Calculated properties

Rb2MoSe2S [C2/m] | r2SCAN+rVV10 | electron effective mass m*: 4.80 m0
GaSr$_{2}$AsTe$_{5}$ [Cmc2$_{1}$, #36] | r2SCAN+rVV10 | distance between the nearest gallium and tellurium atoms: 2.59 Å | distance between the nearest arsenic and tellurium atoms: 2.68 Å | distance between the nearest strontium and tellurium atoms: 3.32 Å
PbHgPd$_{4}$Li$_{2}$ [R$\bar{3}$m, #166] | DFT (r2SCAN) | distance between the nearest lithium and palladium atoms: 2.71 Å | distance between the nearest palladium and lead atoms: 2.74 Å | distance between the nearest palladium and mercury atoms: 2.76 Å
GaPd$_{5}$Sc [P4/mmm, #123] | DFT (r2SCAN) | L*: 80 | CIE a*: -2 | b* coordinate in CIELAB colour space: -3 | chroma C*: 3
In6SnBi [P4/mmm] | DFT (r2SCAN) | average net Bader charge per In atom: 0.08 e | average net Bader charge per Sn atom: -0.18 e | average net Bader charge per Bi atom: -0.29 e
AgSbSe3 [C2/m] | r2SCAN+rVV10 | formation energy from the elements: -0.13 eV atom⁻¹
Cu$_{2}$HfSc [Fm$\bar{3}$m, #225] | DFT (r2SCAN) | Fermi-level density of states g(E$_{F}$) in the presence of SOC: 0.84 per eV per atom | cohesive energy with SOC: 4.62 eV atom⁻¹
MnAcTl$_{2}$O$_{6}$ [P1, #1] | DFT (r2SCAN) | volume: 15.0 A^3/atom
FeCeCl$_{6}$ [C2/m, #12] | r2SCAN+U+rVV10 | net spin moment: 0.00 μB per atom
O$_{2}$Mn$_{2}$F$_{9}$ [C2/c, #15] | r2SCAN+U+rVV10 | theoretical VBM–CBM gap: 1.10 eV
PdGeS [Pca2$_{1}$, #29] | DFT (r2SCAN) | compression modulus: 118 GPa
BaCaCr2O8 [P-3m1, no. 164] | DFT (r2SCAN) | bulk-to-shear modulus ratio: 3.05 | longitudinal speed of sound: 4.92 km s⁻¹ | transverse wave speed c$_{T}$: 2.35 km s⁻¹ | average elastic wave velocity v$_{m}$: 2.64 km s⁻¹ | θ$_{Debye}$: 304 K | glass limit of κ$_{lat}$: 0.80 W/(m·K)
Zn2TeSe [I-42d] | r2SCAN+rVV10 shifted to the HSE06 gap | theoretical E$_{onset}$ − E$_{g}$: 0.07 eV | optical absorption edge at 10 μm⁻¹ (direct transitions only): 3.48 eV | 589 nm absorption coefficient due to k-conserving transitions: 0.00 per μm | ideal solar conversion efficiency of a 0.5 micron thick PV cell without phonon-assisted absorption: 14.7 %
La$_{4}$SbTeS$_{2}$ [Imma, #74] | r2SCAN+rVV10 | absorption cross section per unit volume of a small sphere in water from 400 to 700 nm: 14 μm²/μm³ | absorption cross section per unit volume of a small sphere in water from 700 to 1350 nm: 18 μm²/μm³
Tl$_{2}$GeF$_{4}$ [Fmm2, #42] | DFT (r2SCAN) | 4p-projected electron count per Ge site in the occupied bands: 1.1 | occupied Ge 4p band center relative to the valence band maximum: -3.41 eV | 2p-projected electron count per F site in the occupied bands: 5.6 | occupied F 2p band center relative to the valence band maximum: -3.83 eV
Ca2InSbP [P21/m] | r2SCAN+rVV10 | formation energy from the elements: -0.94 eV atom⁻¹